Computed values

TiCu2Al3 (Pm)
functional: r²SCAN
average volume per atom: 14.2 Å³/atom

MnW2Co3Pt3Ni3 (P-1, #2)
functional: HSE06
remark: doubtful
average volume per atom: 13.4 Å³/atom

In2GeTe (I-42d, #122)
functional: HSE06
average volume per atom: 32.8 Å³/atom

MgZn2Al3 (Cmmm, #65)
functional: OFR2
average volume per atom: 16.1 Å³/atom